[LDA] ZrGe5N8 [R-3m], neutral Zr-on-Ge antisite (4-fold site), 28-atom cell: mean outward relaxation of the nearest neighbours around the defect = 0.124 Å, maximum host-atom displacement = 0.188 Å
[LDA] ordered ZnS0.8Te0.2(1 0 0) surface [I-4m2, #119], 7.7-Å-thick slab: avg. NN distance rNN = 2.286 Å, vertical distance between the film's topmost and bottommost nuclei = 6.947 Å, min. internuclear distance = 2.236 Å
[PBEsol] GaAlO3 [R3c, #161]: average volume per atom = 9 Å3/atom
[PBE] ordered W0.5Mo0.5Se2 [P-6m2, #187], vanadium replacing molybdenum, -1.6% (0001) epitaxial strain, dopant fraction 1/4 (remark: doubtful: the moment doesn't fit the electron count, so bands are partly filled on this k-mesh): total spin magnetic moment of the cell = 0.555 μ_B, maximum atom-resolved spin moment = 0.295 μ_B
[LDA] VMn7N2 [P4/mmm, #123] (remark: doubtful): near-Fermi-level density of states (DOS, window half-width ≈ 0.4 eV) = 1.036 states/eV per atom, spin polarisation near the Fermi level = 23.18 %, maximum atom-resolved spin moment = 2.325 μ_B
[PBE] MnFeNi2(1 0 0) surface [I-4m2, #119], 7.1-Å-thick slab: net magnetization = 1.9 μB/atom
[rev-vdW-DF2] 3R-WS2 [R3m], sheet, 2 layers: cleaving energy = 0.4 J/m²
[PBE] LaYO3 [P3m1], (11-20) surface, 5.7 Å film: E_vac − E_CBM = 1.4 eV
[r2SCAN] InAl4P3As2 [Imm2, #44], Ge_Al (site 3 of 4), on 1 of 12 sublattice sites: unit cell dimension a = 3.987 Å, b-axis length = 4.002 Å, lattice parameter c = 28.13 Å, mean dopant-site bond length (CN = 4) = 2.433 Å, ΔV/V (per-atom volumes) = 0.309 %
[r2SCAN] Na6ZnSn2(0 1 0) surface [C2/m, #12], 8.2-Å-thick slab: work function = 3.2 eV
[PBE] RhCo(10-11) surface [R-3m, #166], 6.7-Å-thick slab: work function = 4.5 eV
[PBE0@PBE] InAlSeTe [P3m1], sheet, 2 layers: calculated band gap = 1.8 eV